DFT results

According to DFT-PBEsol, Ru₂SrBaO₆ in Imm2, No. 44 (at a pressure of 20 GPa) has an atomic volume of 11.3 Å3/atom.
At the PET-OMat-S (machine-learned potential) level, ordered In₀.₇₅Ga₀.₂₅ in Cmmm, No. 65 (at a pressure of 3 GPa) shows a wavenumber of the lowest-lying optical phonon at the Brillouin zone centre (negative if imaginary) of 31.76 cm^-1.